Relaxed structures from a DFT study of PtF3 adsorbed on Si-terminated PtSi(011) (axes b < a < c) precovered with 12.7 Pt per nm²

They can include metastable forms and reference structures, such as a clean host or a free molecule. Learned potentials proposed many of the starting structures, and made any amorphous part.

A slab (F3Pt69Si48), relaxed in rev-vdW-DF2 with the first 48 atoms held:
120
Lattice="13.2958 0 0 -5.9615 11.8844 0 0 0 27.5" pbc="T T F"
Si 6.135 1.099 6
Si 12.101 1.52 6
Si 1.321 4.07 6
Si 7.286 4.491 6
Si -3.494 7.041 6
Si 2.472 7.462 6
Si 4.988 10.012 6
Si -2.342 10.433 6
Pt 3.877 0.831 6.859
Pt 8.06 2.352 6.859
Pt -0.938 3.802 6.859
Pt 3.245 5.323 6.859
Pt 7.544 6.773 6.859
Pt -1.569 8.294 6.859
Pt 2.729 9.744 6.859
Pt 6.912 11.265 6.859
Pt 10.164 0.376 7.21
Pt 1.167 1.826 7.21
Pt 5.35 3.347 7.21
Pt 9.648 4.797 7.21
Pt 0.535 6.318 7.21
Pt 4.834 7.768 7.21
Pt -4.279 9.289 7.21
Pt 0.019 10.739 7.21
Si 7.906 0.108 8.069
Si 10.422 2.658 8.069
Si 3.091 3.079 8.069
Si 5.607 5.629 8.069
Si -1.723 6.051 8.069
Si 0.793 8.601 8.069
Si 6.758 9.022 8.069
Si -4.021 11.572 8.069
Si 4.608 0.151 9.099
Si 7.124 2.701 9.099
Si -0.206 3.122 9.099
Si 2.31 5.672 9.099
Si 8.275 6.093 9.099
Si -2.505 8.643 9.099
Si 3.461 9.065 9.099
Si 5.977 11.615 9.099
Pt 0.567 0.984 9.958
Pt 4.866 2.433 9.958
Pt 9.049 3.955 9.958
Pt 0.051 5.405 9.958
Pt 4.234 6.926 9.958
Pt 8.533 8.376 9.958
Pt -0.58 9.897 9.958
Pt 3.719 11.347 9.958
Pt 2.149 3.42 10.243
Pt -2.667 6.46 10.25
Pt 1.516 7.885 10.229
Pt 5.83 9.363 10.228
Pt 6.977 0.479 10.258
Pt 11.139 1.977 10.304
Pt 6.347 4.946 10.29
Pt -3.275 10.878 10.266
Si -1.945 4.309 11.049
Si 1.754 10.181 11.073
Si 2.908 1.263 11.198
Si 4.05 4.658 11.169
Si 6.592 7.215 11.19
Si -0.734 7.64 11.243
Si 7.775 10.582 11.161
Si 8.903 1.666 11.27
Si 5.607 1.663 12.234
Si 9.25 7.58 12.235
Si 4.529 10.616 12.181
Si -0.413 1.197 12.288
Si 7.981 4.328 12.334
Si 3.265 7.175 12.259
Si 0.736 4.614 12.394
Si -1.553 10.179 12.369
Pt 10.03 5.411 12.806
Pt 5.218 8.402 12.82
Pt 0.454 11.341 12.825
Pt 1.609 2.405 12.898
Pt 5.623 3.918 12.928
Pt 0.903 6.946 12.908
Pt -1.283 3.305 13.03
Pt -3.841 9.797 12.97
Pt 10.345 0.877 13.105
Pt 2.598 9.429 13.111
Pt 6.768 10.93 13.238
Pt 3.749 0.556 13.31
Pt 7.816 2.148 13.308
Pt 3.104 5.069 13.296
Pt 7.351 6.563 13.338
Pt -1.68 7.998 13.405
Pt -0.351 1.493 14.943
Pt 8.549 4.393 14.904
Pt 0.348 4.481 14.932
Pt 4.928 6.882 14.921
Si 4.948 3.17 15.042
Si 1.259 9.982 15.035
Pt -1.051 10.483 14.956
Si 2.112 1.357 15.104
Si -0.129 6.804 15.13
Si 3.455 11.54 15.129
Pt 6.905 8.793 15.157
Si -3.904 9.006 15.237
Pt -2.181 5.564 15.329
Pt -4.843 11.122 15.426
Pt 7.191 0.419 15.463
Si 11.492 3.28 15.499
Pt 9.559 2.005 15.632
Pt 2.383 6.377 15.639
Pt 2.703 3.556 15.68
Pt 3.486 9.135 15.665
Pt 5.622 11.116 15.692
Si 6.815 5.837 15.887
Pt 8.896 6.875 15.923
Pt 4.342 1.148 15.992
Pt 6.863 2.943 16.313
Pt -1.952 8.163 16.285
Pt 0.808 8.345 16.578
Pt 4.868 4.864 16.662
F -3.636 10.803 17.477
Pt -1.699 10.423 17.554
F 0.235 10.073 17.96
F 4.506 0.558 18.173

A slab (F3Pt69Si48), relaxed in rev-vdW-DF2 with the first 48 atoms held:
120
Lattice="13.2958 0 0 -5.9615 11.8844 0 0 0 27.5" pbc="T T F"
Si 6.135 1.099 6
Si 12.101 1.52 6
Si 1.321 4.07 6
Si 7.286 4.491 6
Si -3.494 7.041 6
Si 2.472 7.462 6
Si 4.988 10.012 6
Si -2.342 10.433 6
Pt 3.877 0.831 6.859
Pt 8.06 2.352 6.859
Pt -0.938 3.802 6.859
Pt 3.245 5.323 6.859
Pt 7.544 6.773 6.859
Pt -1.569 8.294 6.859
Pt 2.729 9.744 6.859
Pt 6.912 11.265 6.859
Pt 10.164 0.376 7.21
Pt 1.167 1.826 7.21
Pt 5.35 3.347 7.21
Pt 9.648 4.797 7.21
Pt 0.535 6.318 7.21
Pt 4.834 7.768 7.21
Pt -4.279 9.289 7.21
Pt 0.019 10.739 7.21
Si 7.906 0.108 8.069
Si 10.422 2.658 8.069
Si 3.091 3.079 8.069
Si 5.607 5.629 8.069
Si -1.723 6.051 8.069
Si 0.793 8.601 8.069
Si 6.758 9.022 8.069
Si -4.021 11.572 8.069
Si 4.608 0.151 9.099
Si 7.124 2.701 9.099
Si -0.206 3.122 9.099
Si 2.31 5.672 9.099
Si 8.275 6.093 9.099
Si -2.505 8.643 9.099
Si 3.461 9.065 9.099
Si 5.977 11.615 9.099
Pt 0.567 0.984 9.958
Pt 4.866 2.433 9.958
Pt 9.049 3.955 9.958
Pt 0.051 5.405 9.958
Pt 4.234 6.926 9.958
Pt 8.533 8.376 9.958
Pt -0.58 9.897 9.958
Pt 3.719 11.347 9.958
Pt 6.973 0.476 10.213
Pt 11.171 1.969 10.235
Pt 2.162 3.435 10.233
Pt -2.663 6.42 10.225
Pt 1.533 7.9 10.246
Pt 6.314 4.937 10.268
Pt 5.838 9.405 10.252
Pt -3.297 10.884 10.274
Si -1.909 4.256 11.129
Si 6.581 7.226 11.111
Si 1.773 10.192 11.131
Si 2.908 1.27 11.171
Si 8.884 1.698 11.159
Si 4.05 4.661 11.238
Si -0.741 7.638 11.182
Si 7.747 10.609 11.263
Si 5.605 1.697 12.195
Si 8.038 4.186 12.341
Si 0.67 4.67 12.287
Si 3.204 7.212 12.317
Si 9.207 7.665 12.303
Si -1.573 10.18 12.314
Si 4.406 10.524 12.251
Si -0.418 1.239 12.357
Pt 10.482 0.905 12.832
Pt 1.551 2.479 12.813
Pt 10.028 5.42 12.771
Pt 5.257 8.363 12.799
Pt 0.437 11.396 12.764
Pt 0.786 6.953 12.943
Pt 5.612 3.947 12.993
Pt -3.944 9.953 12.988
Pt -1.24 3.385 13.217
Pt 7.318 6.369 13.176
Pt 2.471 9.353 13.222
Pt 3.685 0.579 13.309
Pt 7.866 2.007 13.277
Pt 2.928 5.07 13.296
Pt -1.796 8.001 13.298
Pt 6.723 10.983 13.387
Si 4.386 2.622 14.701
Pt -0.875 10.254 14.789
Pt 8.414 4.402 14.872
Pt 3.746 7.396 14.89
Si 9.635 0.364 14.963
Pt 0 1.53 14.967
Si -0.327 6.676 15.089
Si 8.289 9.565 15.14
Si 2.25 0.905 15.31
Si 10.716 3.683 15.334
Si 5.996 6.612 15.295
Pt 7.321 0.05 15.431
Pt -2.595 6.062 15.386
Si 1.258 9.426 15.422
Pt 2.219 3.304 15.466
Pt 6.026 9.013 15.475
Pt 6.513 2.672 15.629
Pt -0.329 4.287 15.587
Pt 4.515 4.872 15.584
Pt 8.233 7.167 15.586
Pt -2.866 8.776 15.684
Pt 3.507 10.006 15.672
Pt 1.767 5.984 15.853
Pt 4.504 0.721 16.049
Pt 5.654 11.653 16.023
Pt 9.21 2.2 16.244
Pt -4.963 11.359 16.61
Pt -0.225 8.295 16.735
F -1.846 11.343 17.844
Pt -3.266 9.932 17.935
F 8.691 8.579 18.302
F -1.334 8.616 18.479

A slab (F3Pt69Si48), relaxed in rev-vdW-DF2 with the first 48 atoms held:
120
Lattice="13.2958 0 0 -5.9615 11.8844 0 0 0 27.5" pbc="T T F"
Si 6.135 1.099 6
Si 12.101 1.52 6
Si 1.321 4.07 6
Si 7.286 4.491 6
Si -3.494 7.041 6
Si 2.472 7.462 6
Si 4.988 10.012 6
Si -2.342 10.433 6
Pt 3.877 0.831 6.859
Pt 8.06 2.352 6.859
Pt -0.938 3.802 6.859
Pt 3.245 5.323 6.859
Pt 7.544 6.773 6.859
Pt -1.569 8.294 6.859
Pt 2.729 9.744 6.859
Pt 6.912 11.265 6.859
Pt 10.164 0.376 7.21
Pt 1.167 1.826 7.21
Pt 5.35 3.347 7.21
Pt 9.648 4.797 7.21
Pt 0.535 6.318 7.21
Pt 4.834 7.768 7.21
Pt -4.279 9.289 7.21
Pt 0.019 10.739 7.21
Si 7.906 0.108 8.069
Si 10.422 2.658 8.069
Si 3.091 3.079 8.069
Si 5.607 5.629 8.069
Si -1.723 6.051 8.069
Si 0.793 8.601 8.069
Si 6.758 9.022 8.069
Si -4.021 11.572 8.069
Si 4.608 0.151 9.099
Si 7.124 2.701 9.099
Si -0.206 3.122 9.099
Si 2.31 5.672 9.099
Si 8.275 6.093 9.099
Si -2.505 8.643 9.099
Si 3.461 9.065 9.099
Si 5.977 11.615 9.099
Pt 0.567 0.984 9.958
Pt 4.866 2.433 9.958
Pt 9.049 3.955 9.958
Pt 0.051 5.405 9.958
Pt 4.234 6.926 9.958
Pt 8.533 8.376 9.958
Pt -0.58 9.897 9.958
Pt 3.719 11.347 9.958
Pt 6.977 0.471 10.234
Pt 2.161 3.461 10.249
Pt -2.652 6.414 10.238
Pt 1.545 7.919 10.244
Pt 5.825 9.38 10.233
Pt 11.156 1.968 10.25
Pt 6.338 4.95 10.271
Pt -3.304 10.878 10.255
Si 2.9 1.289 11.104
Si 8.869 1.711 11.206
Si -1.91 4.255 11.151
Si 4.072 4.664 11.24
Si 6.563 7.227 11.158
Si -0.726 7.626 11.174
Si 1.8 10.185 11.178
Si 7.72 10.616 11.204
Si 9.265 7.615 12.21
Si -0.439 1.281 12.313
Si 5.552 1.679 12.273
Si 8.065 4.272 12.313
Si 0.78 4.622 12.266
Si 3.304 7.203 12.303
Si -1.568 10.114 12.321
Si 4.36 10.613 12.3
Pt 1.604 2.447 12.813
Pt 10.083 5.443 12.842
Pt 5.265 8.443 12.85
Pt 0.433 11.352 12.776
Pt 10.425 1.015 12.924
Pt 0.888 6.89 12.863
Pt -4.011 9.895 12.938
Pt 5.673 3.962 12.956
Pt 3.63 0.401 13.145
Pt -1.152 3.424 13.221
Pt 7.833 2.113 13.327
Pt 7.359 6.562 13.263
Pt -1.765 7.936 13.279
Pt 2.491 9.273 13.282
Pt 6.623 11.017 13.273
Pt 3.12 5.104 13.395
Si 7.87 8.658 14.557
Pt -1.208 10.345 14.825
Pt 0.039 1.501 14.898
Pt 8.717 4.376 14.92
Si 9.291 0.693 15.018
Si -0.001 6.369 14.989
Pt 4.052 7.331 15.039
Si 4.607 3.457 15.097
Si 2.295 0.69 15.265
Pt 7.044 0.085 15.396
Si 10.897 3.631 15.357
Si 1.081 9.565 15.353
Pt 2.359 3.095 15.476
Pt 5.925 5.336 15.549
Pt -2.325 6.103 15.516
Pt -3.244 8.738 15.523
Pt 5.82 9.421 15.533
Pt 4.567 1.148 15.574
Pt 3.311 10.251 15.645
Pt -5.17 10.87 15.618
Pt -0.151 4.13 15.683
Pt 6.78 2.71 15.844
Pt 2.058 5.792 15.854
Pt 11.369 0.164 15.996
Pt 8.191 6.889 16.092
Pt -0.529 8.189 16.261
Pt 9.696 2.222 16.69
Si 5.888 7.395 16.686
Pt 7.737 4.606 17.387
F 5.464 7.487 18.218
F 9.141 3.44 18.446
F 7.08 5.138 19.131

A slab (F3Pt69Si48), relaxed in rev-vdW-DF2 with the first 48 atoms held:
120
Lattice="13.2958 0 0 -5.9615 11.8844 0 0 0 27.5" pbc="T T F"
Si 6.135 1.099 6
Si 12.101 1.52 6
Si 1.321 4.07 6
Si 7.286 4.491 6
Si -3.494 7.041 6
Si 2.472 7.462 6
Si 4.988 10.012 6
Si -2.342 10.433 6
Pt 3.877 0.831 6.859
Pt 8.06 2.352 6.859
Pt -0.938 3.802 6.859
Pt 3.245 5.323 6.859
Pt 7.544 6.773 6.859
Pt -1.569 8.294 6.859
Pt 2.729 9.744 6.859
Pt 6.912 11.265 6.859
Pt 10.164 0.376 7.21
Pt 1.167 1.826 7.21
Pt 5.35 3.347 7.21
Pt 9.648 4.797 7.21
Pt 0.535 6.318 7.21
Pt 4.834 7.768 7.21
Pt -4.279 9.289 7.21
Pt 0.019 10.739 7.21
Si 7.906 0.108 8.069
Si 10.422 2.658 8.069
Si 3.091 3.079 8.069
Si 5.607 5.629 8.069
Si -1.723 6.051 8.069
Si 0.793 8.601 8.069
Si 6.758 9.022 8.069
Si -4.021 11.572 8.069
Si 4.608 0.151 9.099
Si 7.124 2.701 9.099
Si -0.206 3.122 9.099
Si 2.31 5.672 9.099
Si 8.275 6.093 9.099
Si -2.505 8.643 9.099
Si 3.461 9.065 9.099
Si 5.977 11.615 9.099
Pt 0.567 0.984 9.958
Pt 4.866 2.433 9.958
Pt 9.049 3.955 9.958
Pt 0.051 5.405 9.958
Pt 4.234 6.926 9.958
Pt 8.533 8.376 9.958
Pt -0.58 9.897 9.958
Pt 3.719 11.347 9.958
Pt 6.969 0.469 10.241
Pt 11.148 1.963 10.235
Pt 2.161 3.44 10.234
Pt 6.341 4.938 10.237
Pt -2.655 6.427 10.237
Pt 1.513 7.906 10.246
Pt 5.832 9.382 10.24
Pt -3.274 10.883 10.245
Si -1.908 4.254 11.098
Si 6.594 7.209 11.134
Si 1.73 10.195 11.126
Si 2.915 1.279 11.161
Si 8.867 1.713 11.191
Si 4.046 4.687 11.205
Si -0.739 7.632 11.242
Si 7.761 10.599 11.183
Si 4.503 10.561 12.188
Si -0.377 1.232 12.329
Si 5.526 1.679 12.278
Si 8.069 4.211 12.333
Si 0.728 4.675 12.29
Si 3.247 7.238 12.337
Si 9.257 7.604 12.27
Si -1.51 10.179 12.396
Pt 1.594 2.487 12.811
Pt 10.076 5.421 12.794
Pt 5.301 8.375 12.819
Pt 10.494 0.97 12.854
Pt 5.632 3.969 12.887
Pt -3.938 9.864 12.907
Pt 0.482 11.422 12.893
Pt 0.853 6.952 12.969
Pt -1.195 3.399 13.16
Pt 7.335 6.365 13.209
Pt 2.568 9.511 13.19
Pt 3.615 0.451 13.267
Pt 7.789 2.028 13.311
Pt 3.022 5.071 13.332
Pt 6.763 10.946 13.304
Pt -1.74 8.013 13.383
Si 2.927 11.799 14.38
Pt -0.055 1.541 14.881
Si 4.524 3.488 14.943
Pt 8.531 4.398 14.885
Pt 3.723 7.514 14.905
Pt -1.075 10.403 14.924
Si 8.381 9.283 15.008
Si -0.296 6.588 15.195
Si 2.174 0.728 15.315
Si 10.774 3.563 15.296
Si 5.95 6.763 15.252
Pt 0.876 8.61 15.396
Pt 2.261 3.146 15.492
Pt -2.521 6.013 15.462
Pt 6.017 9.164 15.503
Pt 5.219 11.828 15.452
Pt -0.269 4.207 15.566
Pt 8.224 7.035 15.695
Pt 4.513 1.21 15.762
Pt 9.243 1.895 15.781
Pt 6.595 2.848 15.78
Pt 1.863 5.864 15.794
Pt 3.231 10.016 15.846
Pt 7.018 0.109 15.861
Pt -2.86 8.644 15.859
Pt -5.497 11.159 16.211
Pt 4.55 5.296 16.332
Pt -2.837 11.102 16.895
Si 1.02 10.075 17.244
F -0.367 10.07 18.086
F 2.032 9.807 18.474
F -3.634 10.532 18.586

A slab (Pt68Si48), relaxed in rev-vdW-DF2 with the first 48 atoms held:
116
Lattice="13.2958 0 0 -5.9615 11.8844 0 0 0 27.5" pbc="T T F"
Si 6.135 1.099 6
Si 12.101 1.52 6
Si 1.321 4.07 6
Si 7.286 4.491 6
Si -3.494 7.041 6
Si 2.472 7.462 6
Si 4.988 10.012 6
Si -2.342 10.433 6
Pt 3.877 0.831 6.859
Pt 8.06 2.352 6.859
Pt -0.938 3.802 6.859
Pt 3.245 5.323 6.859
Pt 7.544 6.773 6.859
Pt -1.569 8.294 6.859
Pt 2.729 9.744 6.859
Pt 6.912 11.265 6.859
Pt 10.164 0.376 7.21
Pt 1.167 1.826 7.21
Pt 5.35 3.347 7.21
Pt 9.648 4.797 7.21
Pt 0.535 6.318 7.21
Pt 4.834 7.768 7.21
Pt -4.279 9.289 7.21
Pt 0.019 10.739 7.21
Si 7.906 0.108 8.069
Si 10.422 2.658 8.069
Si 3.091 3.079 8.069
Si 5.607 5.629 8.069
Si -1.723 6.051 8.069
Si 0.793 8.601 8.069
Si 6.758 9.022 8.069
Si -4.021 11.572 8.069
Si 4.608 0.151 9.099
Si 7.124 2.701 9.099
Si -0.206 3.122 9.099
Si 2.31 5.672 9.099
Si 8.275 6.093 9.099
Si -2.505 8.643 9.099
Si 3.461 9.065 9.099
Si 5.977 11.615 9.099
Pt 0.567 0.984 9.958
Pt 4.866 2.433 9.958
Pt 9.049 3.955 9.958
Pt 0.051 5.405 9.958
Pt 4.234 6.926 9.958
Pt 8.533 8.376 9.958
Pt -0.58 9.897 9.958
Pt 3.719 11.347 9.958
Pt 6.973 0.466 10.234
Pt 11.165 1.974 10.242
Pt 2.163 3.431 10.247
Pt 1.531 7.919 10.235
Pt 5.825 9.398 10.234
Pt -3.282 10.893 10.243
Pt 6.326 4.939 10.255
Pt -2.663 6.404 10.255
Si 6.583 7.232 11.094
Si 2.923 1.268 11.153
Si 8.884 1.7 11.175
Si -1.909 4.249 11.167
Si 4.063 4.661 11.234
Si -0.787 7.674 11.189
Si 1.762 10.195 11.152
Si 7.734 10.62 11.21
Si 5.666 1.697 12.201
Si 0.741 4.617 12.243
Si -0.408 1.23 12.33
Si 3.233 7.201 12.333
Si 9.248 7.622 12.302
Si 4.376 10.527 12.264
Si 8.103 4.198 12.352
Si -1.542 10.192 12.351
Pt 10.5 0.9 12.845
Pt 1.575 2.437 12.833
Pt 0.807 6.913 12.822
Pt 5.266 8.382 12.787
Pt 0.458 11.39 12.833
Pt 10.104 5.416 12.873
Pt -3.923 9.93 12.873
Pt 5.651 3.955 12.958
Pt 7.319 6.371 13.148
Pt -1.158 3.374 13.238
Pt 2.455 9.34 13.241
Pt 3.717 0.58 13.276
Pt 7.916 2.036 13.314
Pt 2.966 5.054 13.317
Pt -1.79 8.018 13.342
Pt 6.74 10.977 13.352
Si 4.403 2.721 14.653
Pt 8.389 4.533 14.931
Si -0.22 6.411 14.865
Pt 3.77 7.39 14.889
Pt -0.958 10.305 14.88
Si 9.754 0.384 15.029
Pt 0.076 1.509 15.004
Si 8.3 9.546 14.951
Si 10.686 3.895 15.229
Si 2.347 0.935 15.31
Si 6.085 6.583 15.306
Pt 6.05 8.968 15.43
Pt 7.402 0.139 15.49
Pt 2.262 3.317 15.509
Pt 8.34 7.25 15.541
Si 1.253 9.601 15.452
Pt 6.522 2.759 15.638
Pt -2.462 6.263 15.618
Pt -0.332 4.214 15.696
Pt 4.551 4.907 15.664
Pt 3.545 10.013 15.664
Pt 1.804 5.996 15.915
Pt 4.606 0.804 15.99
Pt -2.966 9.045 16.044
Pt 5.771 11.586 16.021
Pt 9.254 2.309 16.158
Pt -0.27 8.129 16.367
Pt -4.773 11.24 16.475
